Computed values

compound	symmetry	functional	result
Ba2In3Sn2	C2/m	r2SCAN meta-GGA	bare conduction-electron plasma energy E_p 3.24 eV; minimum principal-axis bare plasma energy ħω_p,min 1.85 eV; energy of the lowest-lying plasmon 10.55 eV; solar energy absorption of an opaque layer 41 %; daylight transmittance of a 10 nm film 21 %; hyperbolic bandwidth 0.00 eV
Sc3Ir2PdAl3	P-62m	r2SCAN meta-GGA	bare conduction-electron plasma energy E_p 4.09 eV; minimum principal-axis bare plasma energy ħω_p,min 2.74 eV; energy of the lowest-lying plasmon 15.08 eV; Q_LSP (−ε′/ε″) at 633 nm 0.01; solar energy absorption of an opaque layer 39 %; daylight transmittance of a 10 nm film 22 %
Re3Pd	P6_3/mmc	r2SCAN meta-GGA	bare conduction-electron plasma energy E_p 4.93 eV; minimum principal-axis bare plasma energy ħω_p,min 4.20 eV; energy of the lowest-lying plasmon 14.22 eV; solar energy absorption of an opaque layer 39 %; daylight transmittance of a 10 nm film 9 %; hyperbolic bandwidth 0.00 eV
CaCuGe3	C2/m	r2SCAN meta-GGA	bare conduction-electron plasma energy E_p 4.42 eV; minimum principal-axis bare plasma energy ħω_p,min 2.45 eV; energy of the lowest-lying plasmon 14.99 eV; solar energy absorption of an opaque layer 40 %; daylight transmittance of a 10 nm film 24 %; hyperbolic bandwidth 0.00 eV